Calculated properties

| Formula | Space group | Case | Functional | Remark | Result |
|---|---|---|---|---|---|
| Au1 Ni2 Sb1 | Fm-3m, No. 225 | - | BLYP | - | density of states within about 0.2 eV of the Fermi level 0.604 states/eV per atom; mean Fermi velocity 4.997 10⁵ m/s |
| Heusler AuAgZn2 | - | - | GGA-PBEsol | - | density of states within about 0.2 eV of the Fermi level 0.235 states/eV per atom; mean Fermi velocity 14.31 10⁵ m/s; shear modulus (Hill average) 26.42 GPa; Young's modulus (Hill average) 74.25 GPa; elastic constant C11 137.5 GPa; elastic constant C12 126.7 GPa |
| ordered Sr0.5Ca0.5CuSb | P-3m1, No. 164 | uniaxial strain ε = -2% along [0001] | GGA-PBE | doubtful | density of states within about 0.2 eV of the Fermi level 0.053 states/eV per atom |
| ordered NiGe0.25Si0.75 | Pm, No. 6 | sheared by +2.25% between the [100] and [001] axes | GGA-PBEsol | - | density of states within about 0.2 eV of the Fermi level 0.301 states/eV per atom |